First-principles data

We ran r2SCAN+rVV10 on the reaction Ge-Se + NH3 → Ge-NH2 + H-Se of one molecule with one Ge-Se bond in GeSe<sub>2</sub> glass (at one 2.37 Å bond picked for a low transition state, with the attacked Ge bonded to 4 Se, and the leaving Se to 2 Ge at an angle of 101° to the bond, with the molecule beside it, before it reacts) (remark: a learned potential made the glass) and found that its leaving-group distance d(Ge–Se_lg) at the attacked Ge is 2.43 Å, its distance between the attacked Ge and the N of the molecule is 2.21 Å, its distance between the attacking molecule's nitrogen and the transferring hydrogen is 1.02 Å and its internuclear distance r from the migrating H to the leaving-group Se is 3.29 Å.

When a platinum-on-magnesium substitution in ordered Mg<sub>0.125</sub>Zn<sub>0.875</sub>Se [F-43m, #216] (an ordered alloy) is calculated with HSE06 hybrid DFT (remark: a charge may not be stable), the lowest charge state that is stable is -2 e.